DFT results

With ωB97M-V/SMD//B3LYP-D4, we obtain for the first intermediate in the aqueous cleavage of the B-O bond of B(OH)2-OSi(OH)3 (a cluster model of borosilicate glass) by acid hydrolysis with H3O⁺ (6 further explicit waters, etchant at 1 mol/L, associative path; at this point: adduct) a Wiberg bond order (WBO) of the boron–oxygen bond to the leaving group of 0.82, a charge of the central B in Knizia's intrinsic atomic orbital scheme of 0.88 e and a leaving-oxygen IAO charge of -0.89 e.